DFT results

Calculations on the ZrF$_3$-NH$_2$ + HCl reaction in water (Zr–N cleavage, cluster model of an oxidized Zr nitride surface) (extra explicit H2O: 3, etchant: 1 mol/L, preassociated, pathway: metal binds incoming ligand first) with ωB97M-V/C-PCM//B3LYP-D4 (remark: this method missed its lab check; the metal has fewer neighbors than in many solids, so may react far more easily than its film; the metal may hold too few waters; ωB97M-V's barriers on metals are below measured ones) yield a Gibbs free energy of activation ΔG‡ at 25 °C for the greatest climb from the reactants or any previously reached minimum of 38.0 kJ/mol and a decadic logarithm of the Eyring–Polanyi rate per bond in s⁻¹ at 25 °C with the pre-formed etchant complex at 1 mol dm⁻³ of 6.1.
With LC-ωPBE-D3(BJ)/SMD//B3LYP-D4, we obtain for the scission by HF(aq) with H$_3$PO$_4$(aq) of the Si–N bond in the Si(NHSiH$_3$)$_2$(NH$_2$)-NH$_2$ cluster model of SiN_x (with 3 extra water molecules treated explicitly, 1 mol L⁻¹ preassembled etchant, via an associative pathway) (remark: this method missed its lab check; ωB97M-V's Si-N barriers are far below those from measured etch rates) a Gibbs free energy of activation ΔG‡ at 25 °C for the greatest climb from the reactants or any previously reached minimum of 44.9 kJ/mol and a decadic logarithm of the Eyring–Polanyi rate per bond in s⁻¹ at 25 °C with the pre-formed etchant complex at 1 mol dm⁻³ of 4.9.
Calculations on the wet-etch step in which aqueous H$_2$F$_3$⁻ breaks the Si-N bond of the SiCN cluster model Si(CH$_3$)$_2$(NH$_2$)-NHSiH$_3$ (3 additional explicit waters, etchant concentration 1 mol/L, associative mechanism, alternative to the lowest-energy path located) with PBE0-D3(BJ)/SMD//B3LYP-D4 (remark: this method missed its lab check; ωB97M-V's Si-N barriers are far below those from measured etch rates) yield a Gibbs free energy of activation ΔG‡ at 25 °C for the greatest climb from the reactants or any previously reached minimum of 53.3 kJ/mol.
With LC-ωPBE-D3(BJ)/SMD//B3LYP-D4, we obtain for the aqueous cleavage of the Sc-O bond of Sc(OH)2(H2O)-OSc(OH)2(H2O) (a cluster model of Sc2O3) by HF with H3O⁺ (3 further explicit waters, etchant at 1 mol/L, its parts already together, an alternative to the lowest path found, a path on which the metal first binds the new group) (remark: this method missed its lab check; the metal has fewer neighbors than in many solids, so may react far more easily than its film; the metal may hold too few waters; ωB97M-V's barriers on metals are below measured ones; forms with a further bridge, which can be much lower, were left out) a Gibbs free energy of activation ΔG‡ at 25 °C for the greatest climb from the reactants or any previously reached minimum of 52.5 kJ/mol.
With ωB97M-V/SMD//B3LYP-D4, we obtain for SiF$_3$–NHSi(CH$_3$)$_3$ + H2O (aqueous Si–N cleavage, SiCN cluster model) (3 additional explicit water molecules, pure water, associative mechanism) (remark: this method missed its lab check; rough, as its top isn't a saddle; ωB97M-V's Si-N barriers are far below those from measured etch rates) a Gibbs free energy of activation ΔG‡ at 25 °C for the greatest climb from the reactants or any previously reached minimum of 27.8 kJ/mol and a log10 of the Eyring rate constant per bond (s⁻¹) in pure water at 25 °C of 7.9.
With r2SCAN-D4/SMD//B3LYP-D4, we obtain for the Si-N bond-breaking reaction in wet etching of silicon nitride by aqueous HF plus H$_3$O⁺ (cluster model Si(NH$_2$)$_2$(OH)-NH$_2$) (with 3 extra waters treated explicitly, 1 mol L⁻¹ preassembled etchant, via an associative path other than the lowest path identified) (remark: this method missed its lab check; ωB97M-V's Si-N barriers are far below those from measured etch rates) a Gibbs free energy of activation ΔG‡ at 25 °C for the greatest climb from the reactants or any previously reached minimum of 40.6 kJ/mol.
With r2SCAN-D4/SMD//B3LYP-D4, we obtain for the cleavage of the Ge–Ge bond in the Ge cluster model Ge(GeH$_3$)(OH)$_2$-GeH$_3$ by aqueous OH⁻ (microsolvated by 4 extra waters, 1 mol/L etchant, associative route) (remark: this method missed its lab check; ωB97M-V's barriers for Ge and SiGe are far above those from measured etch rates) a Gibbs free energy of activation ΔG‡ at 25 °C for the greatest climb from the reactants or any previously reached minimum of 57.0 kJ/mol and a common logarithm of the transition-state theory (TST) rate per bond per second in 1 molar etchant at 25 °C of 2.8.
Calculations on Si–O bond cleavage in SiF$_3$-OSi(OH)$_3$ (a cluster model of SiO$_2$) by HF in aqueous solution (microsolvated by 4 extra waters, 1 mol/L etchant, associative route) with r2SCAN-D4/SMD//B3LYP-D4 (remark: this method missed its lab check) yield a Gibbs free energy of activation ΔG‡ at 25 °C for the greatest climb from the reactants or any previously reached minimum of 26.1 kJ/mol and a common logarithm of the transition-state theory (TST) rate per bond per second in 1 molar etchant at 25 °C of 8.2.
Calculations on the aqueous cleavage of the Si-O bond of Si(OH)3-OSiH3 (a cluster model of SiO2) by acid hydrolysis with H3O⁺ (6 further explicit waters, etchant at 1 mol/L, associative path) with ωB97M-V/SMD//B3LYP-D4 (remark: this method missed its lab check; probably too high, as the hydronium must stay beside the bond) yield a Gibbs free energy of activation ΔG‡ at 25 °C for the greatest climb from the reactants or any previously reached minimum of 72.9 kJ/mol, a common logarithm of the transition-state theory (TST) rate per bond per second in 1 molar etchant at 25 °C of 0.0 and a log k$_2$ (Eyring, per bond, k$_2$ in M⁻¹ s⁻¹, 25 °C, infinite dilution) of 0.0.
With ωB97M-V/SMD//B3LYP-D4, we obtain for the aqueous cleavage of the Si-Si bond of SiF2-Si on an edge of a ten-atom cage cut from silicon and capped with H, as on a (100) face (a cluster model of silicon) by water (helped by H3PO4) (3 further explicit waters, etchant at 1 mol/L, associative path) (remark: this method missed its lab check) a Gibbs free energy of activation ΔG‡ at 25 °C for the greatest climb from the reactants or any previously reached minimum of 78.7 kJ/mol, a common logarithm of the transition-state theory (TST) rate per bond per second in 1 molar etchant at 25 °C of -1.0 and a log k$_2$ (Eyring, per bond, k$_2$ in M⁻¹ s⁻¹, 25 °C, infinite dilution) of -1.0.
Calculations on H$_3$PO$_4$-assisted hydrolysis of the Si-O bond of Si(CH$_2$SiH$_3$)(OH)$_2$-OSiH$_3$ in water (cluster model of a low-k film or silane monolayer) (microsolvated by 3 extra waters, 1 mol/L etchant, associative route) with ωB97M-V/C-PCM//B3LYP-D4 (remark: this method missed its lab check) yield a Gibbs free energy of activation ΔG‡ at 25 °C for the greatest climb from the reactants or any previously reached minimum of 103.4 kJ/mol and a common logarithm of the transition-state theory (TST) rate per bond per second in 1 molar etchant at 25 °C of -5.3.
With ωB97M-V/C-PCM//B3LYP-D4, we obtain for Si–F bond cleavage in Si(OH)$_3$-F by OH⁻ in aqueous solution (microsolvated by 2 extra waters, 1 mol/L etchant, associative route) (remark: this method missed its lab check) a Gibbs free energy of activation ΔG‡ at 25 °C for the greatest climb from the reactants or any previously reached minimum of 43.9 kJ/mol and a common logarithm of the transition-state theory (TST) rate per bond per second in 1 molar etchant at 25 °C of 5.1.
Calculations on the scission by HF(aq) with H$_3$PO$_4$(aq) of the Si–N bond in the Si(NHSiH$_3$)$_2$F-NHSiH$_3$ cluster model of SiN_x (with 3 extra waters treated explicitly, 1 mol L⁻¹ preassembled etchant, via an associative path other than the lowest path identified) with ωB97M-V/C-PCM//B3LYP-D4 (remark: this method missed its lab check; ωB97M-V's Si-N barriers are far below those from measured etch rates) yield a Gibbs free energy of activation ΔG‡ at 25 °C for the greatest climb from the reactants or any previously reached minimum of 49.8 kJ/mol.
Calculations on Ge–O bond cleavage in Ge(SiH$_3$)$_3$-OH (a cluster model of SiGe) by H$_3$PO$_4$ in aqueous solution (3 additional explicit waters, etchant concentration 1 mol/L, associative mechanism, alternative to the lowest-energy path located) with LC-ωPBE-D3(BJ)/SMD//B3LYP-D4 (remark: this method missed its lab check; rough, as a constrained structure stands in for a saddle) yield a Gibbs free energy of activation ΔG‡ at 25 °C for the greatest climb from the reactants or any previously reached minimum of 46.2 kJ/mol.
With PBE0-D3(BJ)/SMD//B3LYP-D4, we obtain for Si–O bond cleavage in Si(OH)$_2$F-OSi(OH)$_3$ (a cluster model of SiO$_2$) by HF in aqueous solution (2 additional explicit waters, etchant concentration 1 mol/L, associative mechanism, alternative to the lowest-energy path located) (remark: this method missed its lab check) a Gibbs free energy of activation ΔG‡ at 25 °C for the greatest climb from the reactants or any previously reached minimum of 42.8 kJ/mol.
Calculations on the bond-cleaving attack of water, assisted by NH$_3$, on the Si–N bond of the SiON cluster model Si(OSiH$_3$)$_2$(NH$_2$)-NHSiH$_3$ in the aqueous phase (microsolvated by 3 extra waters, 1 mol/L etchant, associative route) with PBE0-D3(BJ)/SMD//B3LYP-D4 (remark: this method missed its lab check; probably overstates the barrier, as another protonated group would leave first; ωB97M-V's Si-N barriers are far below those from measured etch rates) yield a Gibbs free energy of activation ΔG‡ at 25 °C for the greatest climb from the reactants or any previously reached minimum of 44.3 kJ/mol and a common logarithm of the transition-state theory (TST) rate per bond per second in 1 molar etchant at 25 °C of 5.0.
Calculations on the Si(OSiH$_3$)$_3$-H cluster (model of silicon's native oxide) with its Si-H bond oxidized by H$_2$SO$_5$ in water (3 extra explicit H2O, preassociated etchant at 1 mol/L, multistep oxidation) with ωB97M-V/C-PCM//B3LYP-D4 (remark: this method missed its lab check) yield a Gibbs free energy of activation ΔG‡ at 25 °C for the greatest climb from the reactants or any previously reached minimum of 135.1 kJ/mol and a decadic logarithm of the Eyring–Polanyi rate per bond in s⁻¹ at 25 °C with the pre-formed etchant complex at 1 mol dm⁻³ of -10.9.
Calculations on the Zr(OH)$_3$-NH$_2$ + HCl reaction in water (Zr–N cleavage, cluster model of an oxidized Zr nitride surface) (extra explicit H2O: 3, etchant: 1 mol/L, preassociated, pathway: metal binds incoming ligand first) with ωB97M-V/SMD//B3LYP-D4 (remark: this method missed its lab check; the metal has fewer neighbors than in many solids, so may react far more easily than its film; the metal may hold too few waters; ωB97M-V's barriers on metals are below measured ones) yield a Gibbs free energy of activation ΔG‡ at 25 °C for the greatest climb from the reactants or any previously reached minimum of 50.7 kJ/mol and a decadic logarithm of the Eyring–Polanyi rate per bond in s⁻¹ at 25 °C with the pre-formed etchant complex at 1 mol dm⁻³ of 3.9.
Calculations on the aqueous cleavage of the Si-H bond of SiH2(NH2)-H (a cluster model of hydrogen-rich nitride or polysilazane) by HF (3 further explicit waters, etchant at 1 mol/L, an alternative to the lowest path found, associative path) with r2SCAN-D4/SMD//B3LYP-D4 (remark: this method missed its lab check) yield a Gibbs free energy of activation ΔG‡ at 25 °C for the greatest climb from the reactants or any previously reached minimum of 83.9 kJ/mol.
Calculations on the oxidation of the silicon model compound SiH(SiH$_3$)$_2$–H at the Si–H bond with HO$_2$⁻ in water (6 more waters included explicitly, 1 mol dm⁻³ etchant, oxidation proceeds stepwise) with PBE0-D3(BJ)/SMD//B3LYP-D4 (remark: this method missed its lab check) yield a Gibbs free energy of activation ΔG‡ at 25 °C for the greatest climb from the reactants or any previously reached minimum of 77.4 kJ/mol and a common logarithm of the transition-state theory (TST) rate per bond per second in 1 molar etchant at 25 °C of -0.8.
Calculations on the HO$_2$⁻-mediated cleavage of the Si-N bond of the silicon nitride cluster model SiH(OH)$_2$-NHSiH$_3$ in water, the O-O bond of HO$_2$⁻ staying intact (microsolvated by 3 extra waters, 1 mol/L etchant, associative route) with ωB97M-V/C-PCM//B3LYP-D4 (remark: this method missed its lab check; ωB97M-V's Si-N barriers are far below those from measured etch rates) yield a Gibbs free energy of activation ΔG‡ at 25 °C for the greatest climb from the reactants or any previously reached minimum of 39.6 kJ/mol and a common logarithm of the transition-state theory (TST) rate per bond per second in 1 molar etchant at 25 °C of 5.8.
Calculations on aqueous-phase rupture of the Si–N linkage in Si(CH$_3$)(NH$_2$)$_2$-NHSiH$_3$, a cluster mimicking SiCN, by HF$_2$⁻ in the presence of NH$_4$⁺ (with 3 extra water molecules treated explicitly, 1 mol L⁻¹ preassembled etchant, via an associative pathway) with ωB97M-V/SMD//B3LYP-D4 (remark: this method missed its lab check; probably overstates the barrier, as another protonated group would leave first; another path, with a much lower barrier, may be taken instead; ωB97M-V's Si-N barriers are far below those from measured etch rates) yield a Gibbs free energy of activation ΔG‡ at 25 °C for the greatest climb from the reactants or any previously reached minimum of 39.2 kJ/mol and a decadic logarithm of the Eyring–Polanyi rate per bond in s⁻¹ at 25 °C with the pre-formed etchant complex at 1 mol dm⁻³ of 5.9.
With PBE0-D3(BJ)/SMD//B3LYP-D4, we obtain for the aqueous oxidation of the Ge-H bond of Ge(GeH3)2(OH)-H (a cluster model of germanium) by HO2⁻ (3 further explicit waters, etchant at 1 mol/L, an alternative to the lowest path found, multistep oxidation) (remark: this method missed its lab check; rough, as a constrained structure stands in for a saddle; ωB97M-V's barriers for Ge and SiGe are far above those from measured etch rates) a Gibbs free energy of activation ΔG‡ at 25 °C for the greatest climb from the reactants or any previously reached minimum of 107.9 kJ/mol.
With LC-ωPBE-D3(BJ)/SMD//B3LYP-D4, we obtain for the TiF$_3$-NHTi(OH)$_3$ + HF reaction in water (Ti–N cleavage, cluster model of an oxidized Ti nitride surface) (1 M etchant, 3 more waters treated explicitly, bond from the metal to the incoming group forms first) (remark: this method missed its lab check; the metal has fewer neighbors than in many solids, so may react far more easily than its film; the metal may hold too few waters; ωB97M-V's barriers on metals are below measured ones; forms with a further bridge, which can be much lower, were left out) a Gibbs free energy of activation ΔG‡ at 25 °C for the greatest climb from the reactants or any previously reached minimum of 38.2 kJ/mol and a common logarithm of the transition-state theory (TST) rate per bond per second in 1 molar etchant at 25 °C of 6.1.